We ran PBE on Sr2LaNbO6 in P4/mmm and found that its ΔHf is -2.69 eV per atom.
When C6 Mn1 Ni20 Sc2 in Fm-3m is calculated with PBE, the ΔHf is -0.03 eV per atom.
We ran LDA on Ga2 Ge2 Te5 in P-3m1 (remark: doubtful: it includes the strain energy of another functional's geometry) and found that its ΔHf is -0.08 eV per atom.
When La1 Sc1 Se3 in P3m1 is calculated with PBE, the ΔHf is -1.71 eV per atom.
When Ag4 P2 Sr1 in R-3m is calculated with PBEsol, the ΔHf is -0.30 eV per atom.
We ran PBE on O3 Pb1 Ti1 in Amm2 and found that its ΔHf is -2.30 eV per atom. As measured, O3 Pb1 Ti1 (macedonite, P4mm) has a formation enthalpy of -1198.7 kJ/mol (298.15 K).
We ran PBE+D3(BJ) on Al1 As4 Ga1 In2 in I-4 (remark: doubtful: it includes the strain energy of another functional's geometry) and found that its ΔHf is -0.26 eV per atom.
When Re1 S4 W1 in R3m is calculated with PBE+D3(BJ), the ΔHf is -0.65 eV per atom.
When Al1 B1 N2 in P-6m2 is calculated with LDA (remark: doubtful: it includes the strain energy of another functional's geometry), the ΔHf is -0.84 eV per atom.
When Ge1 Mg1 N2 in P3m1 is calculated with PET-OMat-S+D3(BJ) (machine-learned potential), the ΔHf is -0.54 eV per atom.
We ran PBE on ζ′-Ag2Ga (remark: doubtful: it includes the strain energy of another functional's geometry) and found that its ΔHf is -0.05 eV per atom.
When Al3P2As in Cc is calculated with r²SCAN (remark: doubtful: it includes the strain energy of another functional's geometry), the ΔHf is -0.71 eV per atom.